First-principles data

When Cl₆Cu₂Ga (P1̄) is calculated with r²SCAN+rVV10, the hole effective mass at 14 degrees from the crystallographic a direction is 1.6 mₑ, the effective mass of holes at 14° to the ac-plane normal is 4.6 mₑ and the hole effective mass mh* at 4° from the (001) normal is 27 mₑ.
When NaCo2Mo2O10H3 (C2/m) is calculated with r²SCAN+U, the hole eff. mass (b direction) is 4.0 mₑ and the hole mass along the a-axis is 4.5 mₑ.
We ran r2SCAN on O₆PmRhTe (P3̄1c) and found that its effective mass of holes in the a–b plane is 5.6 mₑ and its mh* along c is 19 mₑ.
We ran r²SCAN+rVV10 on C₄CsF₉O₃S (P2₁) and found that its hole mass along the a-axis is 3.6 mₑ and its hole eff. mass (b direction) is 10 mₑ.
When Rb3Hg2Br7 (Cmmm) is calculated with r²SCAN+rVV10, the mh* along c is 0.40 mₑ, the hole eff. mass (b direction) is 2.5 mₑ and the hole mass along the a-axis is 11 mₑ.
We ran r2SCAN on Cm₄Se₇S (P1) and found that its effective mass of holes at 3° to the b-axis is 0.12 mₑ, its mh at 3° to the (100) plane normal is 0.26 mₑ and its mh* along c is 21 mₑ.
When O₂₄Sb₃V₇ (P1) is calculated with r²SCAN+U, the m*h (13° off [11̄0]) is 27 mₑ and the m*h (7° off [110]) is 35 mₑ.
When ordered K₂ZnSn₀.₅Si₀.₅ (Amm2) is calculated with r2SCAN, the hole mass along the a-axis is 0.74 mₑ, the hole eff. mass (b direction) is 0.87 mₑ and the mh* along c is 2.5 mₑ.
When Rb₃S₃Sc (C2/m) is calculated with r²SCAN+rVV10, the effective mass of holes normal to the (100) plane is 7.8 mₑ, the hole eff. mass (b direction) is 9.6 mₑ and the mh* along c is 25 mₑ.
When TlSrVS4 (P21/m) is calculated with r²SCAN+rVV10, the hole eff. mass (b direction) is 0.46 mₑ, the m*h (11° off [101̄]) is 3.8 mₑ and the m*h (4° off [101]) is 5.4 mₑ.
When I₂NiO₆ (P2₁) is calculated with r2SCAN, the mh at 4° to the (100) plane normal is 14 mₑ, the hole eff. mass (b direction) is 16 mₑ and the effective hole mass along a direction tilted 4° from the c axis is 46 mₑ.
When VSbO4 (I41md) is calculated with r2SCAN, the effective mass of holes in the a–b plane is 2.5 mₑ and the mh* along c is 5.9 mₑ.
We ran r²SCAN+rVV10 on Br₈HgNa₃Tl₃ (R3̄m) and found that its effective mass of holes in the a–b plane is 2.3 mₑ and its mh* along c is 0.40 mₑ.
We ran r²SCAN+rVV10 on C8H12CdN6S4 (P21/c) and found that its hole mass along the a-axis is 9.7 mₑ, its out-of-plane hole effective mass (⊥ ab) is 18 mₑ and its hole eff. mass (b direction) is 30 mₑ.
When FeIrKO₆ (C2) is calculated with r²SCAN+U, the hole mass along the a-axis is 3.4 mₑ and the hole eff. mass (b direction) is 9.0 mₑ.
When Ca3Ga2As4 (C2/c) is calculated with r2SCAN, the hole effective mass mh* at 18° from the (001) normal is 0.16 mₑ, the hole eff. mass (b direction) is 0.49 mₑ and the hole effective mass at 18 degrees from the crystallographic a direction is 0.52 mₑ.
We ran r²SCAN+rVV10 on Br₈Na₂NpSr (P2/m) and found that its m*h (8° off [101]) is 3.6 mₑ, its m*h (5° off [101̄]) is 7.7 mₑ and its hole eff. mass (b direction) is 34 mₑ.
When AsBr₆LiNa₂ (R3) is calculated with r²SCAN+rVV10, the effective mass of holes in the a–b plane is 4.5 mₑ and the mh* along c is 12 mₑ.
When O₄PV (Pnma) is calculated with r²SCAN+U, the hole eff. mass (b direction) is 3.3 mₑ, the mh* along c is 4.2 mₑ and the hole mass along the a-axis is 27 mₑ.
We ran r2SCAN on Cu₃PS₂Se₂ (Pmn2₁) and found that its hole mass along the a-axis is 0.42 mₑ, its mh* along c is 1.6 mₑ and its hole eff. mass (b direction) is 3.6 mₑ.
We ran r²SCAN+rVV10 on CrFeRb₂Se₄ (Fddd) and found that its hole mass along the a-axis is 1.6 mₑ.
When Zn2FeV3O8 (R-3m) is calculated with r²SCAN+U, the effective mass of holes in the a–b plane is 5.7 mₑ and the mh* along c is 2.6 mₑ.
We ran r2SCAN on MgCdS2 (C2/m) and found that its hole eff. mass (b direction) is 0.27 mₑ, its hole effective mass at 11 degrees from the crystallographic a direction is 0.83 mₑ and its hole effective mass mh* at 11° from the (001) normal is 2.7 mₑ.
When BrEuHS (P6₃mc) is calculated with r²SCAN+rVV10, the effective mass of holes in the a–b plane is 28 mₑ.
When CsI₆K₂Rb₃ (C2/m) is calculated with r²SCAN+rVV10, the hole effective mass at 6 degrees from the crystallographic a direction is 2.5 mₑ, the hole eff. mass (b direction) is 2.8 mₑ and the hole effective mass mh* at 6° from the (001) normal is 2.9 mₑ.
We ran r²SCAN+rVV10 on ordered Cs₁.₅Li₀.₅ThS₃ (C2/m) and found that its hole eff. mass (b direction) is 2.2 mₑ, its hole effective mass at 5 degrees from the crystallographic a direction is 2.4 mₑ and its hole effective mass mh* at 5° from the (001) normal is 3.2 mₑ.
When KMgAsO4·6H2O (Pmn21) is calculated with r²SCAN+rVV10, the hole mass along the a-axis is 19 mₑ, the hole eff. mass (b direction) is 26 mₑ and the mh* along c is 49 mₑ.
When C₂H₆N₈O₃ (P1̄) is calculated with r²SCAN+rVV10, the hole effective mass at 2 degrees from the crystallographic a direction is 2.2 mₑ and the effective hole mass along a direction tilted 2° from the c axis is 6.5 mₑ.
We ran r²SCAN+rVV10 on C₁₇H₁₁N₅O₂ (P1̄) and found that its m*h (23° off [011̄]) is 0.54 mₑ and its hole effective mass at 4 degrees from the crystallographic a direction is 6.8 mₑ.
We ran r2SCAN on BaCsO₄Pa (I4mm) and found that its effective mass of holes in the a–b plane is 6.2 mₑ and its mh* along c is 1.3 mₑ.
When Cs₄GeO₄ (P1̄) is calculated with r2SCAN, the m*h (15° off [111̄]) is 7.0 mₑ, the mh at 17° to the (100) plane normal is 8.8 mₑ and the m*h (7° off [011]) is 16 mₑ.
We ran r²SCAN+rVV10 on BaCd₂P₂ (P3̄m1) and found that its effective mass of holes in the a–b plane is 0.34 mₑ and its mh* along c is 0.70 mₑ.